| Formula | Method | Remark | ΦBn [eV] | ΦBp [eV] |
|---|---|---|---|---|
| P3̄m1 Ba₅Ta₄O₁₅ (0001) contacted by I4/mmm ZrH₂ (101) | r²SCAN+rVV10 with HSE06 band edges | this method failed a lab check: a barrier's change between two metals on one substrate | 0.935 | 3.41 |